Simulation summary

a-HfO<sub>2</sub> sandwiched between two TaN(001) electrodes (interface no. 2) was studied in LAK (remark: one small model of the interface; the same calculation in HSE06 failed its lab check on electron barriers), where its hole barrier height from the Fermi level to the oxide VBM equals 3.82 eV.
Within PBEsol, B19 MoIr (structure optimized with r2SCAN, axes chosen so that c > a > b) is found to have a ρ₀λ product along a (constant mean free path approximation) of 6.33 ×10⁻¹⁶ Ω m², a ρ₀λ product along b (constant mean free path approximation) of 6.18 ×10⁻¹⁶ Ω m², a ρ₀λ product along c (constant mean free path approximation) of 8.39 ×10⁻¹⁶ Ω m² and a ρλ (constant λ, from direction-averaged σ) of 6.83 ×10⁻¹⁶ Ω m².
Cl⁺ elimination from LaOCl⁺ in vacuum to yield LaO was studied in ωB97M-V//ωB97X-D3(BJ) (remark: not checked against measurements), where its dissociation energy D_0 equals 9.12 eV.
Within r²SCAN, the O-Al pair (O<sub>i</sub>–Al<sub>Ge</sub>) in diamond-cubic Ge (#227) (at the measured lattice, charge -1, atom: O with 1 Al at 1.69 Å and 1 Ge at 1.76 Å, part of the defect) is found to have a ground-state partial charge on oxygen from Bader analysis of -1.42 e.
Within harmonic transition-state theory on RPBE//rev-vdW-DF2, the dissociation of Ru(CH<sub>2</sub>C(CH)CH<sub>2</sub>)* into Ru* and CH<sub>2</sub>C(CH)CH<sub>2</sub>* on Al-terminated RuAl(100) is found to have a log10(k<sub>f</sub>/s⁻¹) at 200 °C of 4.9, a log10(k<sub>f</sub>/s⁻¹) at 300 °C of 6.2, a log10(k<sub>f</sub>/s⁻¹) at 400 °C of 7.2 and a base-10 logarithm of the per-site reverse rate constant in s⁻¹ at 300 °C and unit coverages of 5.9.
Within HSE06, interstitial Ni in 4H-SiC (P63mc) (4H polytype, neutral) (remark: from a small supercell, whose images affect the defect strongly) is found to have a d_Ni–C (3 nearest C) of 1.97 Å, a k<sub>stretch</sub>(Ni–C) for the 3 nearest C atoms of 10.1 eV/Å², a Ni–C distance (4th nearest C atom) of 1.98 Å, a spring constant along the line from nickel to the 4th closest carbon atom of 9.5 eV/Å², a d_Ni–Si (6 nearest Si) of 2.25 Å and a k<sub>stretch</sub>(Ni–Si) for the 6 nearest Si atoms of 4.7 eV/Å².
Within PBE0-D3(BJ) on r2SCAN+rVV10 geometries, the reaction Si-O + HF → Si-F + H-O of one molecule with one Si-O bond in amorphous carbon-doped silicon oxide (SiCOH) with a methyl/Si molar ratio of unity (represented by Si<sub>22</sub>C<sub>22</sub>O<sub>33</sub>H<sub>66</sub>) (attack on Si bonded to 3 O and 1 C, cleaving one typical 1.63 Å bond to O that bridges 2 Si at 148°) (remark: not checked against measurements; the glass is a bond-switching model) is found to have an initial-state energy (molecule next to the bond) referenced to the free gas and the bare glass of -0.31 eV.
Within rev-vdW-DF2//r2SCAN+rVV10, the reaction IrCl2(CO)* → IrCl2(CO)(g) at the added Ir atom (originally bonded to 3 Ir) on Ir(111) with an adatom (1.59 nm² cell) (remark: not checked against measurements; a state may be metastable) is found to have an etch product desorption energy of 3.98 eV.
gaseous InMe2(NHEt) was studied in PBE0-D3(BJ), where its In-L bond length (L bound through C) equals 2.150 Å, its In-L bond length (L bound through N) equals 2.029 Å, its q<sub>IAO</sub> of the central In equals 0.99 e and its QTAIM atomic charge q(In) at the central atom equals 1.33 e.
A (0001) slab of Pd<sub>2</sub>Si (#189) (outer planes as cut: Pd3Si2/Pd3Si/Pd3Si2/Pd3Si at depths of 0.0/1.7/3.5/5.2 Å) was studied in RPBE//rev-vdW-DF2 (remark: not checked against measurements), where its surface energy γ (at mid-range chemical potentials) equals 1.12 J m-2.
Within CCSD(T)//ωB97X-D3(BJ), the gas-phase dissociative ionization e⁻ + BMe2(NEtMe) → BMe2⁺ + NEtMe + 2 e⁻ (remark: not checked against measurements) is found to have a thermodynamic threshold (T = 0 K) of 11.39 eV.
Within r²SCAN, Ge on Si's site next to interstitial O in alpha-quartz SiO2 (P3221) (charge -2, C1 symmetry, atom: the defect's O, with 1 Si and 1 Ge as neighbours) is found to have an on-site IFC along the stiffest principal axis (rest of the lattice fixed) of 31.8 eV/Å², an on-site IFC (intermediate axis, other atoms fixed) of 24.0 eV/Å² and an on-site IFC (softest axis, other atoms fixed) of 4.47 eV/Å².
Within CCSD(T)//ωB97X-D3(BJ), the gas-phase EI fragmentation pathway GaOF + e⁻ → GaO + F⁺ + 2e⁻ (remark: not checked against measurements) is found to have a thermodynamic threshold (T = 0 K) of 22.07 eV.
Within r²SCAN, a Zn atom (bonded to 4 O; 3.77 Å from the defect) (the higher in shift of 2 such) at an O vacancy holding two H (charge 0; as two H on metals; the missing O was bonded to 2 Ga and 1 Zn; nearest metals Ga at 1.7 Å, Zn at 2.0 Å, Ga at 2.0 Å, Ga at 3.1 Å and In at 3.4 Å) in amorphous In-Ga-Zn-O (In:Ga:Zn = 1:3:2) (remark: not checked against measurements; a learned potential made the glass; with the core hole its sign may differ) is found to have a Zn 1s XPS binding energy shift (initial-state approximation) referenced to the mean of all Zn sites in the defect-free film of 0.39 eV and an initial-state Zn 1s core-level binding energy shift relative to the same atom in the defect-free structure of 0.04 eV.
Within r²SCAN, La interstitial in a-SiO<sub>2</sub> (charge state +3, averaged over the lowest-energy site in each cell) (remark: a learned potential made the glass) is found to have a Bader charge of La of 2.34 e and a total magnetization of 0 μB.
the gas-phase reaction RuI → Ru + I was studied in r2SCAN-D4//PBE0-D3(BJ) (remark: not checked against measurements; spin-orbit coupling is treated only roughly), where its bond dissociation energy at 298 K (as an enthalpy) equals 255.4 kJ mol⁻¹.
a freestanding ZrO<sub>2</sub> membrane with (010) faces and 6 cation layers, derived from the antipolar orthorhombic Pbca polymorph (indexed with a = 10.1 Å, b = 5.3 Å, c = 5.1 Å, coverage of 2 H<sub>2</sub>O per 51 Å² on each surface) was studied in r2SCAN+rVV10 (remark: not checked against measurements), where its deviation of the cation interplanar spacing d_1,2 from its bulk value (planes indexed from the surface, averaged over the two film surfaces) equals -2.4 %, its deviation of the cation interplanar spacing d_2,3 from its bulk value (planes indexed from the surface, averaged over the two film surfaces) equals 0.6 % and its deviation of the cation interplanar spacing d_3,4 from its bulk value (planes indexed from the surface, averaged over the two film surfaces) equals -0.2 %.
the P-decorated Σ3(112)/[1-10] STGB in fcc-Rh (interstitial solute, N/A = 1.41 nm⁻²) was studied in PBEsol + Landauer transport (remark: the same calculation in r2SCAN missed its lab check on pure metals' clean boundaries; may not be converged), where its impurity-induced excess boundary resistance (resistance × area) equals -0.016 fΩ m², its AR equals 0.370 fΩ m², its mean probability of electron backscattering at the interface equals 45.9 % and its area-normalized Landauer conductance equals 1.242 ×10¹⁵ S/m².
The reaction [C4H9O3P]H* + Ru(EtCp)2 → [C4H9O3P]Ru(EtCp)* + EtCpH (Ru(EtCp)2 = bis(ethylcyclopentadienyl)ruthenium) at a full inhibitor layer of butylphosphonic acid (bound by BuPO3H2 + OH* → PC4H10O3* + H2O; 1.4 per nm²), less one molecule per cell, on W native oxide, modeled as a-WO<sub>3</sub> with 4.1 OH/nm² (1.46 nm² supercell) was studied in r2SCAN+rVV10 (remark: one patch of a glass that a learned potential made), where its Bader charge on the reacting O atom in the transition state equals -1.44 e, its Bader charge on the reacting H atom in the transition state equals 0.51 e, its Bader charge on the reacting Ru atom in the transition state equals 0.73 e and its Bader charge on the reacting C atom in the transition state equals -0.20 e.
Interstitial lithium at an extrinsic stacking fault (ESF) on the (111) plane of Si (#227) (in the q = +1 charge state) was studied in r2SCAN (VASP) (remark: not checked against measurements), where its minimum segregation energy over sites in or beside the fault (negative for attraction) equals -0.136 eV.
gaseous IrMeCl3 (name: trichloro(methyl)iridium) was studied in PBE0-D3(BJ)//ωB97X-D3(BJ) (remark: not checked against measurements), where its IE_v equals 9.16 eV, its adiabatic ionization energy equals 8.78 eV and its vertical EA equals 2.88 eV.
A Zn atom (bonded to 4 O; 3.51 Å from the defect) at interstitial H (charge -1; as H on metal; nearest metals Ga at 1.6 Å, Ga at 1.8 Å, Ga at 2.6 Å, Zn at 2.7 Å and Zn at 3.4 Å) in reduced-density amorphous InGaZnO<sub>4</sub> (ρ = 5.24 g cm⁻³) was studied in r²SCAN (remark: such values missed their lab check; a learned potential made the glass; usually not the lowest form at this charge), where its C_Q(⁶⁷Zn) equals -23.7 MHz and its quadrupolar asymmetry parameter η<sub>Q</sub> equals 0.76.
The reaction Al* + 3 F* + 2 SiI4(g) → Al vacancy + AlFI2(g) + 2 SiFI3(g) at a top Al atom (originally bonded to 3 O and 3 F) on fluorinated alpha-Al<sub>2</sub>O<sub>3</sub>(0001), 15.3 F/nm² (1.37 nm² surface cell) was studied in RPBE//r2SCAN+rVV10 (remark: r2SCAN+rVV10 missed its lab check on which materials etch), where its overall ΔE per removed atom equals 2.04 eV.
polar orthorhombic (Pca21) HfO2 with uncompensated vacancies on 1.56% of the O sites ((111) film at 0% biaxial strain, Hf32O63 cell) was studied in r2SCAN+rVV10, where its unit-cell volume per cation site equals 33.02 Å3, its mean polar shift of the anions from ideal fluorite positions equals 0.294 Å and its mean in-plane stress (tensile positive) equals -0.1 GPa.